Simulation summary

When the reaction (O)2AlCl* + H2O → (O)2Al(OH)* + HCl (co-reactant's ligand exchange; following O-H* + AlCl3 → O-AlCl2* + HCl and then O-H* + O-AlCl2* → (O)2AlCl* + HCl; the grafted Al is bonded to two O and one OH of the surface) on a-SiO<sub>2</sub> slab with a surface OH concentration of 4.1 per nm² (lateral cell size 1.45 nm²) is calculated with r²SCAN+rVV10 (remark: one patch of a glass that a learned potential made), the length of the new Al-O bond in the product is 1.69 Å and the length of the new H-O bond in the product is 0.97 Å.
We ran r²SCAN+rVV10 on the reaction (O)2Al(OiPr)* + H2O → (O)2Al(OH)* + iPrOH (co-reactant's ligand exchange; following O-H* + AlMe2(OiPr) → O-AlMe(OiPr)* + CH4 and then O-H* + O-AlMe(OiPr)* → (O)2Al(OiPr)* + CH4; the grafted Al is bonded to two O and one OH of the surface) on hydroxyl-terminated α-Al<sub>2</sub>O<sub>3</sub>(0001), 15.3 bridging OH per nm² (lateral cell area of 1.37 nm²) and found that its length of the new Al-O bond in the product is 1.73 Å.